Computed values

crystal & symmetry & theory & compression modulus [GPa] \\
\hline
RhVO4 & P-1 & r²SCAN & 205 \\
Mo4Cr2O9 & P-3, No. 147 & r2SCAN+U & 206 \\
KLiMn5Cu2As5 & P4/nmm & r²SCAN & 42 \\
Os2MgO6 & Pbcn, No. 60 & r²SCAN & 169 \\